[PBEsol on r2SCAN geometries] Rh-atom interstitial in amorphous SiCN:H film material with hydrogen concentration of 39 at.%, mean over cells' lowest sites (remark: not checked against measurements; the glass is a bond-switching model): (1+/1-) thermodynamic transition level above the valence band edge = 1.66 eV
[LAK ΔSCF on r2SCAN geometries] amorphous InGaZnO_x (In/Ga/Zn molar ratio 2/1/2), Ga atom (neighbours O at 1.85, 1.91, 1.94 and 1.96 Å; H at 1.69 Å; nearest metal Ga at 2.85 Å; 1.69 Å from the defect) at interstitial H (charge -1; as H on metal; nearest metals Ga at 1.7 Å, In at 1.9 Å, In at 3.0 Å, Ga at 3.0 Å and In at 3.2 Å) (remark: not checked against measurements; a learned potential made the glass; usually not the lowest form at this charge; without the cell's charged background, about 0.2 eV higher per unit of positive charge): E_B(Ga 2p) − ⟨E_B(Ga 2p, defect-free film)⟩ = -0.34 eV
[DFT (r2SCAN)] SiO2 (P3_121), α-quartz structure, in biaxial tension in (10-10), equal strains in the plane, free along its normal (remark: past the peak, where the crystal may have given way): Si-O bond length (most elongated bond) under a biaxial strain of 23% = 2.442 angstrom
[rev-vdW-DF2//r2SCAN+rVV10] Zr(NMe2)4 adsorbed on 4H-SiC(0001), with one OH on each top Si atom, coverage 1.02 per nm², intact (remark: not checked against measurements; an idealized termination; at best metastable, as a reacted form is lower in r2SCAN+rVV10): energy of adsorption, negative when adsorption is favorable = -0.84 eV